With r2SCAN, we obtain for a neutral missing Ga atom (VGa) (site 4 of 4) in monoclinic InGa<sub>4</sub>AsSb<sub>4</sub> in No. 8 (30-atom cell, from the pure elements) (remark: doubtful) a defect formation enthalpy ΔH<sub>f</sub> of 2.39 eV. Calculations on the (11-20) surface of InAl2NAs2 in P3m1 (5.8 Å film) with LDA (remark: doubtful: it includes the strain energy of another functional's geometry) yield a surface energy γ of 0.89 J/m². Calculations on MoAl4 in P1 with PBEsol (remark: doubtful: it relaxed to a cell whose proportions differ from the given one's by over 8%) yield an electronic density of states near the Fermi level (within about 0.4 eV) of 0.372 states/eV per atom. With AM05, we obtain for a neutral Te vacancy (next to 5 Pb and 1 Sr) in SrPb3Te4 in Cmmm (32-atom cell) a calculated gap between the highest occupied and lowest unoccupied levels of 0.453 eV.